Computed values

crystal & symmetry & theory & remark & volume [Å³ per atom] \\
\hline
SnGeSi5C & I-4 & PET-MAD-S 1.6 (machine-learned potential) & - & 18.6 \\
Sr6Pt2Au & P-31m & PET-OMat-S (machine-learned potential) & - & 39.6 \\
Rb2TiBrCl5 & I4mm & hybrid DFT (HSE06) & - & 29.9 \\
V3Nb2Cr2 & C2/m & hybrid DFT (HSE06) & - & 13.9 \\
Mg5Ag4Zn & P4/mmm & DFT (r2SCAN) & - & 17.9 \\
Co6AgIrAl8 & Pm-3m & PET-OMat-S (machine-learned potential) & - & 12.5 \\
Mg4Cu2AuGe & C2/m & DFT (r2SCAN) & - & 16.5 \\
Ti2FeIr2PdZn2 & P-4m2 & MACE-MPA-0 (machine-learned potential) & doubtful: it relaxed to a cell whose proportions differ from the given one's by over 8% & 14.1 \\